Computed values

cobalt (Fm-3m, No. 225), atomic carbon adsorbed on the (111) surface, bulk-terminated stepped (332) surface, B-type close-packed step with a triangular microfacet, 11.3 Å terraces, C at the step, one per 7.3 Å of step length, coordinated to 1 Co at the step foot, 2 on the terrace and 2 at the step edge by RPBE on rescaled PBEsol geometries (remark: not checked against measurements; a single point with large forces left, so relaxing it would change the energy) -> energy relative to the most stable terrace site -0.27 eV